Simulation summary

gas-phase reaction YI3 → YI2 + I | PBE0-D3(BJ) | Y-I distance to the leaving ligand in the reactant 2.796 Å | total Wiberg-Mayer bond order to the leaving ligand 1.05 | relaxed force constant of the bond that breaks 139 N/m | Bader charge on the leaving ligand in the reactant -0.66 e | electronic dissociation energy to unrelaxed fragments 403 kJ/mol